Simulation summary

- bare InP(110), In atom (in C2H6In; bonded to 2 C, and to P and In of the surface) of reacted InMe3 (split into C2H6In (on In and P) and CH3 (on P)), coverage 0.68 per nm²: r2SCAN+rVV10 (remark: other products may be lower) length of the shortest indium–carbon bond 2.17 angstrom, d_max(In–C) 2.23 angstrom, In–P bond length to the surface 2.78 angstrom, bond length from adsorbate In to surface In 2.87 angstrom, z − z(top heavy atom of the adsorbate-free surface) 1.6 angstrom